{"formula": "dmap adsorbed on Cu(111)", "case": "dmap: 1-dimethylamino-2-propoxide", "xc": "rev-vdW-DF2", "smallest bond length between O of the adsorbate and Cu of the surface [angstrom]": 2.01, "smallest bond length between N of the adsorbate and Cu of the surface [angstrom]": 2.29, "r_max(C–C), adsorbate-internal bonds [angstrom]": 1.53, "C–O bond distance in the adsorbate [angstrom]": 1.43, "C–N bond distance in the adsorbate [angstrom]": 1.48}